First-principles data

Within rev-vdW-DF2//r2SCAN+rVV10, the etch step (*Ge)2(*GeF)SiF → the surface without it + SiF2(g) (SiF2 leaving, with its neighbour's F; Ge in place of three of the site's Si neighbours) on Si(100)-(2×1) passivated with one F per dimer atom (two per dimer) (1.18 nm² slab cell) (remark: r2SCAN+rVV10 missed its lab check on barriers; for the first to leave a perfect terrace; the products lie above the transition state; the saddle covers only part of the step) is found to have an activation barrier of 2.09 eV and a highest overall barrier between any state and a later state, with the desorption step counted of 2.30 eV. The reaction BuSH → SBu* + H* (by S-H scission, opening one of the surface's Si-O bonds; BuSH = butanethiol) on Si-H-terminated α-cristobalite SiO2(101) (4.9 groups/nm²) (in-plane cell area 1.63 nm²) was studied in HSE06-D3(BJ)//r2SCAN+rVV10 (remark: r2SCAN+rVV10 missed its lab check on barriers), where its ΔE‡ (from the adsorbed state) equals 1.73 eV and its transition-state energy referenced to the reactants at infinite separation equals 1.23 eV.